RPBE ΔSCF on r²SCAN+rVV10 geometries run on Ru(0001) slab with H adatoms in threefold fcc sites at full monolayer coverage, surface Ru atom (bonded to 3 H and 9 Ru, and to C of the adsorbate; level with the adsorbate-free surface's top heavy atom) beside intact adsorbed C2H2, surface coverage 0.99 nm⁻² (remark: at best metastable, as a reacted form is lower; a bond of the surface opens) finished: core-level Ru 3d5/2 binding energy (from the Fermi level, calibrated to one measured line) = 279.83 eV, core-level Ru 3d5/2 binding-energy shift (relative to the substrate's own line) = -0.17 eV
r²SCAN on HSE06 geometries run on silicon (Si), Pt–Li complex (Pt_Si–Li_i), charge -1, spin 1, about Cs symmetry, nucleus: Si with 4 Si at 2.36 Å, 5.96 Å from the atom with the most spin, mean of 4 alike (remark: the ground state is unsure; sensitive to the k-mesh) finished: net spin on the atom (in its Voronoi cell) = 0.032 electrons
ωB97M-V/SMD//B3LYP-D4 with no outer waters run on aqueous conversion of [Sn(C2H3N3)2(H2O)3]²⁺ (roughly square pyramidal, singlet, ligand bound by 2 ring N, protonated at ring N ×2) to [Sn(C2H3N3)2(H2O)2]²⁺ (seesaw, singlet, ligand bound by 2 ring N, protonated at ring N ×2), balanced by liquid water; ligand, in any protonation state: 1,2,4-triazole (remark: not checked against measurements) finished: standard Gibbs energy change at 25 °C = -7.9 kJ/mol
r2SCAN run on amorphous indium-zinc oxide (5:1 In:Zn), O atom (bonded to 1 In and 3 Zn; 3.53 Å from the defect) at an O vacancy (charge +2; the missing O was bonded to 1 In and 2 Zn; nearest metals In at 2.2 Å, Zn at 2.3 Å, Zn at 2.5 Å, In at 3.2 Å and In at 3.7 Å) (remark: such values missed their lab check; a learned potential made the glass) finished: quadrupole coupling C_Q of ¹⁷O = -3.13 MHz, field-gradient asymmetry η = 0.75
r²SCAN-D4/SMD//B3LYP-D4 run on aqueous HF-assisted H2O2 oxidation of the Si-H bond of SiH2(GeH3)-H, a cluster model for SiGe, multi-step oxidation pathway, 3 extra explicit waters, 1 mol L⁻¹ pre-associated etchant (remark: this method missed its lab check; the change with temperature is unreliable) finished: log10 of the Eyring rate per bond in s⁻¹ (80 °C, 1 mol/L of preassociated etchant) = -3.3
HSE06 ΔSCF on r²SCAN+rVV10 geometries run on symmetrically dimerized bare diamond(100)(2×1) surface, C atom (in C4H12NSi; bonded to 3 H and N; one of 2 alike) of reacted SiMe3(NMe2) (split into C4H12NSi (on C) and CH3 (on C)), surface coverage 0.99 nm⁻² (remark: not checked against measurements; other products may be lower) finished: core-level C 1s binding-energy shift (relative to C bonded to 3 H and N in gaseous SiMe3(NMe2)) = -0.21 eV
r²SCAN-D4/SMD//B3LYP-D4 run on reaction GeH2(GeH3)-GeH3 + H2O (Ge-Ge cleavage, aqueous, Ge cluster model), in pure water, 6 extra waters treated explicitly, direct reaction without adduct formation, not the most favorable pathway found (remark: this method missed its lab check; ωB97M-V's barriers for Ge and SiGe are far above those from measured etch rates) finished: Gibbs energy barrier at 25 °C (largest rise from the reactants or any minimum reached first) = 165.8 kJ/mol
r²SCAN with a full core hole run on a-InGaZnO (In:Ga:Zn = 2:2:1), O atom (neighbours Ga at 1.84 Å (which has 4 O), In at 2.11 Å (5 O), In at 2.22 Å (5 O)), pristine, quenched model 6, 1 eV broadening, energies calibrated against the measured ZnO peak (remark: such values missed their lab check; a learned potential made the glass) finished: onset of the O K-edge absorption (where the cross-section reaches 0.25 Mb) = 531.70 eV, centroid of the O K-edge absorption (over 528 to 548 eV) = 538.22 eV, peak energy of the O K-edge absorption (1st of 3 peaks) = 534.0 eV, peak energy of the O K-edge absorption (2nd of 3 peaks) = 537.7 eV, peak energy of the O K-edge absorption (3rd of 3 peaks) = 544.3 eV
PBEsol run on layer-ordered wurtzite AlN with all dopants in every second basal plane (Mg on 12.5% and Hf on 12.5% of all cation sites), stress-free conditions, Al36Mg6Hf6N48 computational cell, concerted polarization reversal of the whole cell via the layered hexagonal geometry (remark: not checked against measurements) finished: switching barrier = 113.7 meV per formula unit, energy of the reversed state relative to the start, with the dopants left in place = -0.1 meV per formula unit, spontaneous polarization (half the charge switched along c) = 122.8 μC/cm²
RPBE//rev-vdW-DF2 run on reaction Ni(iPr-amd)2* → Ni(CH3CH(CH3)NC(CH2)NCH(CH3)CH3)(iPr-amd)* + H* on Ni/Si-terminated NiSi(111) precovered with 1.3 N(CH3)2 per nm², 1.54 nm² cell, iPr-amd: N,N'-diisopropylacetamidinate finished: energy of the transition state relative to the gas-phase reactant = 2.65 eV, energy of the transition state less that on the clean surface, both relative to the gas = 1.36 eV
ωB97M(2) with measured sublimation enthalpies run on reaction WF6(g) + B2H6(g) → W(s) + 2 BF3(g) + 3 H2(g) (remark: the same calculation in ωB97M-V missed its lab check) finished: reaction enthalpy at 298 K = -4.45 eV
PBE0-D3(BJ)/SMD//B3LYP-D4 run on wet-chemical oxidation of the Ge-Si bond in SiGe (Ge(SiH3)3-SiH3 cluster) by F⁻-containing aqueous H2O2, multi-step oxidation pathway, 3 extra explicit waters, 1 mol L⁻¹ pre-associated etchant (remark: this method missed its lab check; ωB97M-V's barriers for Ge and SiGe are far above those from measured etch rates) finished: Gibbs energy barrier at 25 °C (largest rise from the reactants or any minimum reached first) = 84.8 kJ/mol, log10 of the Eyring rate per bond in s⁻¹ (25 °C, 1 mol/L of preassociated etchant) = -2.1
r²SCAN+rVV10 run on layered hexagonal (held flat) GaN with Ca on 8.33% of the cation sites and Si on 8.33% of the cation sites, clamped to the wurtzite phase's (0001) plane at -2% biaxial strain, one quasi-random Ga40Ca4Si4N48 cell finished: effective coordination number of Ga = 3.3, mean bond length of Ga = 1.858 Å, effective coordination number of Ca = 3.9, mean bond length of Ca = 2.209 Å, effective coordination number of Si = 3.6, mean bond length of Si = 1.733 Å
HSE06-D3(BJ)//r²SCAN+rVV10 with a CCSD(T) cluster correction run on low-cristobalite SiO2(101) carrying 4.9 single silanol (≡Si–OH) sites per nm², etch step (*O)3Si(NH2) + HCl(g) → (*O)2SiCl(NH2) + *OH (HCl breaking the Si-O back bond), cell area 1.63 nm² (remark: not checked against measurements; a proton is already shared or passed in the adsorbed state) finished: adsorption energy before reaction (negative if bound) = -0.68 eV
PBEsol run on platinum cobalt oxide (PtCoO2) [R-3m], delafossite structure, in shear on (0001) along [01-10], other stresses relaxed (remark: not checked against measurements) finished: engineering shear strain at the peak stress = 35 %
rev-vdW-DF2//r²SCAN+rVV10 run on WF6 adsorbed on an amorphous Si3N4 surface carrying 4.3 F and 4.3 NH per nm², not dissociated, surface concentration 0.86E14 cm-2 (remark: not checked against measurements; one small patch, and a learned potential made the glass; the surface is metastable, as it has a lower form; at best metastable, as a reacted form is lower in r2SCAN+rVV10) finished: adsorption energy (negative if bound) = -0.25 eV
r²SCAN-D4//ωB97X-D3(BJ) run on BBr(OCH3)2 + CH3OH → B(OCH3)3 + HBr (gas-phase protonolysis) finished: reaction enthalpy at 298 K = -53.5 kJ/mol
PBEsol ΔSCF on r²SCAN+rVV10 geometries run on bare Al(111), F atom (in F5W; bonded to W; F-W 1.88 Å) of the adsorbed product of the step WF6 → WF5* + F*, coverage 0.91 per nm² (remark: not checked against measurements; the product may have lower forms) finished: core-level F 1s binding-energy shift (relative to F bonded to W in gaseous WF6, after adding the adsorbate-free surface's work function) = -5.28 eV
HSE06+rVV10 on r²SCAN+rVV10 geometries run on one Sc atom on free-standing monolayer 1H-WSe2 with two neighbouring empty Se columns (remark: not checked against measurements; leaving the opening costs more) finished: barrier to pass through the sheet from where it lands = 0.99 eV, barrier to pass through the sheet from its deepest site = 0.99 eV
r²SCAN on r²SCAN+rVV10 geometries run on Te-site-doped 2H-MoTe2 (P63/mmc) with an atomic ratio Br/(Te + Br) of 1.56% (4.1×10²⁰ cm⁻³), bulk layered, fixed cell of the undoped crystal (r2SCAN+rVV10), periodic neutral dopants, 3m site, SOC excluded (remark: the same calculation in HSE06 missed its lab check; another form is close in energy, and other methods may prefer it) finished: optical effective mass (undoped host with as many electrons in rigid bands) = 0.586 m_e, unscreened plasma energy (undoped host with as many electrons in rigid bands) = 0.977 eV
HISS run on V_Ge near the GeO2/Ge(001) interface, 3.5 Å into the Ge from interface 1, Ge coordination 4 (remark: one site in one model; one charge is only metastable; a nearby site is lower; a lower state of another sort isn't counted; not converged with the cell's size; the same calculation in HSE06 missed its lab check) finished: transition level above valence band of Ge (+1/0) = -0.09 eV, transition level above valence band of Ge (0/-1) = -0.02 eV
DD-RSH-CAM + a hydrogenic model with r²SCAN's band mass run on arsenic selenide (As2Se3) [C2/m], Cd on the As site, at the 4i position with 6 Se nearest neighbours at 2.68 Å on average (remark: this method missed its lab check) finished: transition level above valence band (0/-1) = 0.00 eV, transition level below conduction band (0/-1) = 0.94 eV
r²SCAN+rVV10 run on freestanding (111)-oriented Hf0.5Zr0.5O2 thin film 5 cation layers thick, cut from the ferroelectric orthorhombic Pca2_1 phase, peroxide-forming O adatoms at a coverage of 4 per 45 Å² on each side, polar axis along [001], Hf and Zr on alternating planes (remark: not checked against measurements) finished: mean bond length of peroxide O bound to 3 cations (at the polarization's negative face) = 2.24 Å, mean Bader charge of peroxide O bound to 3 cations (at the polarization's negative face) = -0.75 e
r²SCAN+rVV10 run on tetragonal (P42/nmc) Hf0.75Zr0.25O2 with Ge on 3.12% of the cation sites, stress-free, one quasi-random Hf23Zr8GeO64 cell (remark: not checked against measurements) finished: mean optical permittivity = 4.83
r²SCAN on HSE06 geometries run on monoclinic HfO2 [P21/c], Nb on Hf's site next to Sn on Hf's site, charge 0, spin 1/2, about C1 symmetry, nucleus: Nb with 7 O at 1.98 to 2.27 Å, part of the defect and with the most spin (remark: transition-metal guests' couplings missed their lab check; much of the isotropic part may be the PAW potential's error; the PAW potential put a test molecule's isotropic part far off; the orbital term is left out, and may be large; in a test radical the isotropic part was over 25% off the all-electron value) finished: isotropic ⁹³Nb hyperfine coupling a = -261 MHz
PBEsol on HSE06 geometries run on alpha-aluminum oxide, Ru interstitial defect, charge +1, spin 1/2, about Ci symmetry, nucleus: Ru with 6 O at 2.08 to 2.23 Å and 2 Al at 2.23 to 2.24 Å, part of the defect and with the most spin (remark: not checked against measurements; the sign means little, as η is near 1) finished: quadrupole coupling eQVzz/h of ¹⁰¹Ru = -126 MHz
HSE06 run on cubic yttria, Fe on the Y site, charge +1, spin 2, on the Y site with 6 O at a mean 2.28 Å, about Ci symmetry, nucleus: O with 1 Fe at 1.94 Å and 3 Y at 2.37 to 2.43 Å, 1.94 Å from the atom with the most spin, mean of 2 alike finished: principal ¹⁷O hyperfine value (smallest in size) = 3.25 MHz, principal ¹⁷O hyperfine value (middle in size) = -6.89 MHz, principal ¹⁷O hyperfine value (largest in size) = -9.35 MHz, core-polarization part of the isotropic ¹⁷O hyperfine coupling = -0.15 MHz
r2SCAN run on zinc telluride (ZnTe), P–H complex (P_Te–H_i), charge 0, C3v symmetry, local vibrational mode: the highest of 7 found about its light atoms, mainly a stretch of P-H (remark: the defect has a further local mode, which wasn't calculated) finished: isotope shift of the harmonic wavenumber (D in place of the defect's H) = -629.6 cm-1, harmonic H/D wavenumber ratio (D in place of the defect's H) = 1.393
DD-RSH-CAM run on Si2CN4 [Aea2], Zn on C's site finished: transition level above valence band (-1/-2) = 4.17 eV, transition level below conduction band (-1/-2) = 3.29 eV
harmonic transition-state theory on rev-vdW-DF2 run on reaction NH2* → NH* + H* on Ru/Si-terminated CsCl-type RuSi(110) precovered with 14.4 Si per nm², supercell area of 0.97 nm² (remark: this method missed its lab check on clean surfaces' barriers; the surface itself rearranges) finished: log10 of the forward rate constant in s⁻¹ (200 °C) = 6.4, log10 of the forward rate constant in s⁻¹ (300 °C) = 7.2, log10 of the forward rate constant in s⁻¹ (400 °C) = 7.9, log10 of the backward rate constant in s⁻¹ (300 °C, per site at unit coverages) = 5.1
r²SCAN with semicore states run on a-InGaZnO (In:Ga:Zn = 4:1:1), O atom (bonded to 2 In, 1 Ga and 1 Zn at 1.84 to 2.52 Å), defect-free, melt-quenched sample 5 (remark: such values missed their lab check; a learned potential made the glass) finished: quadrupole coupling C_Q of ¹⁷O = -3.20 MHz
HSE06 on r²SCAN geometries run on amorphous gallium-zinc oxide (2:1 Ga:Zn), H atom (of a hydroxyl; nearest O at 0.973 and 1.98 Å; its O has Zn at 1.93 Å (which has 4 O), Ga at 1.94 Å (6 O)) at interstitial H (charge -1; as a hydroxyl; nearest metals Zn at 2.3 Å, Ga at 2.4 Å, Zn at 2.9 Å, Ga at 2.9 Å and Ga at 3.1 Å) (remark: such values missed their lab check, which had only other elements; a learned potential made the glass; metals trap two of the electrons; includes a lasting rearrangement of the glass) finished: quadrupole coupling C_Q of ²H = 0.272 MHz, field-gradient asymmetry η = 0.08